We ran PW91 on the Cu1 Ir1 Ni2 (110) surface (Pmmm) (6.3 Å thick film) and found that its theoretical VBM–CBM gap is 0.0 eV.
We ran MACE-MPA-0 (machine-learned potential) on the (11-20) surface of Al2PAs (P3m1) (6.0 Å film) and found that its surface energy per unit area is 0.7 J/m^2.